Computed values

In2SnSe (Pmn21) was studied in PET-OMAD-S (machine-learned potential) (remark: without LO-TO splitting), where its maximum zone-center phonon frequency (no LO-TO splitting) equals 187 cm^-1.
RbNa2Li3P2 (R-3m) was studied in PET-OMAD-S (machine-learned potential) (remark: without LO-TO splitting), where its maximum zone-center phonon frequency (no LO-TO splitting) equals 594 cm^-1.
H5PCl2 (Imm2) was studied in SevenNet-l3i5+D3(BJ) (machine-learned potential) (remark: without LO-TO splitting), where its maximum zone-center phonon frequency (no LO-TO splitting) equals 2544 cm^-1.
Zr5IrGa2 (I4/mmm) was studied in MACE-MPA-0 (machine-learned potential) (remark: without LO-TO splitting), where its maximum zone-center phonon frequency (no LO-TO splitting) equals 183 cm^-1.
Within MACE-MPA-0 (machine-learned potential), Pd3In2Sn3 (R-3m) (remark: without LO-TO splitting) is found to have a maximum zone-center phonon frequency (no LO-TO splitting) of 196 cm^-1.
Within rVV10, Ge2H6Cl5SeTa (Cmc21) (remark: without LO-TO splitting) is found to have a maximum zone-center phonon frequency (no LO-TO splitting) of 2137 cm^-1.
Within PET-OMAD-S (machine-learned potential), Cd3Hg2Te5 (Imm2) (remark: without LO-TO splitting) is found to have a maximum zone-center phonon frequency (no LO-TO splitting) of 151 cm^-1.
Within SevenNet-0+D3(BJ) (machine-learned potential), InB6Sb7 (R3) (remark: without LO-TO splitting) is found to have a maximum zone-center phonon frequency (no LO-TO splitting) of 527 cm^-1.
Sr2YScCu4Zn4 (C2/m) was studied in GGA-PBEsol (remark: without LO-TO splitting), where its maximum zone-center phonon frequency (no LO-TO splitting) equals 216 cm^-1.
Zn3S2Se (P63mc) (at 8 GPa) was studied in GGA-PBEsol (remark: without LO-TO splitting), where its maximum zone-center phonon frequency (no LO-TO splitting) equals 378 cm^-1.
Within SevenNet-0 (machine-learned potential), Cd4HgO5 (C2/m) (remark: without LO-TO splitting) is found to have a maximum zone-center phonon frequency (no LO-TO splitting) of 367 cm^-1.
Within r2SCAN meta-GGA, Li2RhGa (F-43m) (+2.4% biaxial strain in the (001) plane) (remark: without LO-TO splitting) is found to have a maximum zone-center phonon frequency (no LO-TO splitting) of 428 cm^-1.
V4Ru3Co (P4/mmm) was studied in SevenNet-0 (machine-learned potential) (remark: without LO-TO splitting), where its maximum zone-center phonon frequency (no LO-TO splitting) equals 260 cm^-1.
Na2UO4 (Pbam) was studied in r2SCAN meta-GGA (remark: without LO-TO splitting), where its maximum zone-center phonon frequency (no LO-TO splitting) equals 760 cm^-1.
Ga3BP2Sb2 (Cm) was studied in SevenNet-l3i5 (machine-learned potential) (remark: without LO-TO splitting), where its maximum zone-center phonon frequency (no LO-TO splitting) equals 611 cm^-1.
Within rVV10, C5FeS5 (C2/c) (at 6 GPa) (remark: without LO-TO splitting) is found to have a maximum zone-center phonon frequency (no LO-TO splitting) of 1383 cm^-1.
Within GGA-PBEsol, In7Ge5 (Pmm2) (remark: without LO-TO splitting) is found to have a maximum zone-center phonon frequency (no LO-TO splitting) of 144 cm^-1.
Within GGA-PBEsol, CaGeSe2 (Fd-3m) (remark: without LO-TO splitting) is found to have a maximum zone-center phonon frequency (no LO-TO splitting) of 234 cm^-1.
PuB12 (Fm-3m) was studied in PET-OMat-S (machine-learned potential) (remark: without LO-TO splitting), where its maximum zone-center phonon frequency (no LO-TO splitting) equals 1032 cm^-1.
Within SevenNet-l3i5 (machine-learned potential), Ta3VO8 (I-42m) (remark: without LO-TO splitting) is found to have a maximum zone-center phonon frequency (no LO-TO splitting) of 679 cm^-1.
Within DFT-LDA, BeCo2Si (P4/mmm) (remark: without LO-TO splitting) is found to have a maximum zone-center phonon frequency (no LO-TO splitting) of 527 cm^-1.
In7GaAs5Sb3 (R3m) was studied in GGA-PBEsol (remark: without LO-TO splitting), where its maximum zone-center phonon frequency (no LO-TO splitting) equals 241 cm^-1.
Within PET-OMat-S (machine-learned potential), Ti3Ni4 (I4/mmm) (remark: without LO-TO splitting) is found to have a maximum zone-center phonon frequency (no LO-TO splitting) of 268 cm^-1.
Within GGA-PBEsol, Bi2ScS4Cl (C2/m) (remark: without LO-TO splitting) is found to have a maximum zone-center phonon frequency (no LO-TO splitting) of 304 cm^-1.